DFT results

* AuCu4 (Immm), (010) surface, 7.1 Å film: PET-OMat-S (machine-learned potential) surface energy 1.40 J/m² [measured: Cu0.8Au0.2 (alloy): mean surface energy = 1.16 J/m² (1123 K)]
* tetragonal CuHfSc (100) (P4/nmm), 6.3 Å film: r2SCAN meta-GGA surface energy 1.84 J/m²
* tetragonal Ni<sub>2</sub>PtRh (100) (I-4m2), 3.6 Å film: GGA-PBEsol surface energy 2.48 J/m²
* tetragonal Cu<sub>2</sub>MnS<sub>4</sub>Si (100) (I-42m), 13.2 Å film: HISS (remark: doubtful: it includes the strain energy of another functional's geometry) surface energy 1.31 J/m²
* monoclinic AsIn<sub>4</sub>NP<sub>2</sub> (010) (Cm), 10.1 Å film: r2SCAN+rVV10 surface energy 0.72 J/m²
* MgCo4Sn6 (I-42m), (001) surface, 9.3 Å film: SevenNet-l3i5 (machine-learned potential) surface energy 0.60 J/m²
* D019 Ti3In (P63/mmc), (10-10) surface, 15.2 Å film: HSE06 hybrid DFT (remark: doubtful: it includes the strain energy of another functional's geometry) surface energy 1.90 J/m²
* Ni2SeTe2 (P-1), (001) surface, 9.9 Å film: DFT-LDA (remark: doubtful: it includes the strain energy of another functional's geometry) surface energy 0.19 J/m²
* Y3RhNi (P21/m), (010) surface, 11.8 Å film: PET-OMat-S (machine-learned potential) surface energy 1.02 J/m²
* orthorhombic Ga<sub>2</sub>IrLa<sub>5</sub> (010) (Pbam), 12.1 Å film: r2SCAN meta-GGA surface energy 0.83 J/m²
* tetragonal Al<sub>5</sub>Co<sub>2</sub>Ni (100) (I4mm), 4.0 Å film: r2SCAN meta-GGA surface energy 1.62 J/m²
* hexagonal La<sub>6</sub>RhSn<sub>2</sub> (10-10) (P-62m), 7.3 Å film: r2SCAN+D3(BJ)-ATM+SOC (remark: doubtful: it includes the strain energy of another functional's geometry) surface energy 1.01 J/m²
* Li2TlMnBr6 (P-1), (100) surface, 10.4 Å film: GGA-PBEsol surface energy 0.14 J/m²
* tetragonal ordered NbW<sub>0.2</sub>Mo<sub>0.8</sub> (101) (P4/mmm), 9.4 Å film: rev-vdW-DF2 (remark: doubtful: it includes the strain energy of another functional's geometry) surface energy 3.42 J/m²
* NiTi (P21/m), (001) surface, 4.6 Å film: EAM (force field) surface energy 1.71 J/m²
* tetragonal BaGe<sub>2</sub>MgPt (100) (I-4m2), 8.8 Å film: SevenNet-0 (machine-learned potential) surface energy 0.52 J/m²
* tetragonal B<sub>2</sub>C<sub>2</sub>Sr (100) (P4/mbm), 13.5 Å film: r2SCAN meta-GGA surface energy 1.88 J/m²
* trigonal LaO<sub>6</sub>RuSb (11-20) (P312), 7.9 Å film: GGA-PBEsol surface energy 1.25 J/m²
* trigonal Ag<sub>7</sub>Cu<sub>2</sub> (10-11) (P-3m1), 9.7 Å film: EAM (force field) surface energy 0.98 J/m²
* orthorhombic cesium permanganate (001) (Pnma), 7.9 Å film: DFT-LDA (remark: doubtful: it includes the strain energy of another functional's geometry) surface energy 0.16 J/m²
* orthorhombic Cu<sub>2</sub>GeS<sub>2</sub>Se (010) (Imm2), 5.6 Å film: HISS (remark: doubtful: it includes the strain energy of another functional's geometry) surface energy 0.35 J/m²
* orthorhombic lithium ozonide (100) (Imm2), 8.2 Å film: PET-MAD-S 1.6 (machine-learned potential) surface energy 0.33 J/m²
* orthorhombic AuCa<sub>2</sub>Ga (110) (Amm2), 9.1 Å film: GGA-PBEsol surface energy 0.76 J/m²
* orthorhombic MoNiP (110) (Pnma), 9.2 Å film: PET-OMat-S (machine-learned potential) surface energy 1.91 J/m²
* monoclinic Bi<sub>2</sub>SeTe<sub>2</sub> (001) (P2<sub>1</sub>/m), 11.9 Å film: HSE06 hybrid DFT surface energy 0.30 J/m²
* orthorhombic AsIn<sub>2</sub>N (110) (Pmc2<sub>1</sub>), 16.9 Å film: BEEF-vdW (remark: doubtful: it includes the strain energy of another functional's geometry) surface energy 0.47 J/m²
* monoclinic IrO<sub>4</sub>Sr (001) (C2/c), 5.1 Å film: MACE-MPA-0 (machine-learned potential) surface energy 0.50 J/m²
* hexagonal Cu<sub>2</sub>GePd<sub>6</sub> (10-10) (P-62m), 18.8 Å film: HSE03 (remark: doubtful: it includes the strain energy of another functional's geometry) surface energy 1.26 J/m²
* orthorhombic Cu<sub>2</sub>Se<sub>4</sub>SnTl<sub>2</sub> (110) (Fmm2), 8.0 Å film: GGA-PBEsol surface energy 0.20 J/m²
* BaSrCdPBi (Cmc21), (100) surface, 4.6 Å film: HSE06 hybrid DFT surface energy 0.61 J/m²
* monoclinic Al<sub>9</sub>TaTi<sub>2</sub> (100) (C2/m), 6.8 Å film: PET-MAD-S 1.6 (machine-learned potential) surface energy 1.67 J/m²
* hexagonal Al<sub>3</sub>IrTa<sub>2</sub> (10-10) (P6<sub>3</sub>/mmc), 13.3 Å film: PET-OMat-S (machine-learned potential) surface energy 1.79 J/m²